Simulation summary

clean, distorted cubic TaN(100) surface, C atom (bonded to 2 H and 2 C; 2.7 Å above the adsorbate-free surface's top heavy atom) of intact adsorbed BuSH, coverage 0.65 per nm² | r2SCAN ΔSCF on r2SCAN+rVV10 geometries (remark: not checked against measurements; the thin slab distorts; the surface is metastable, as it has a lower form; the slab is probably too thin, so it may be 0.4 eV off) | initial-state part of the C 1s shift (relative to C bonded to 2 H and 2 C in gaseous BuSH, 1.52 and 1.53 Å from its heavy neighbours, after adding the adsorbate-free surface's work function) 1.14 eV
Ru(0001) with 1 ML of H in fcc sites, C atom (in C16H41HfN4, which has no bond to the surface; bonded to 2 H, N and C; C-N 1.46 Å, C-C 1.53 Å; one of 5 alike) of reacted Hf(NEt2)4 (turned into C16H41HfN4 (with H from the slab, with no bond to the surface)), coverage 0.63 per nm² | r2SCAN ΔSCF on r2SCAN+rVV10 geometries (remark: not checked against measurements; other products may be lower) | initial-state part of the C 1s shift (relative to C bonded to 2 H, N and C in gaseous Hf(NEt2)4, a mean over 8 such atoms, after adding the adsorbate-free surface's work function) 1.81 eV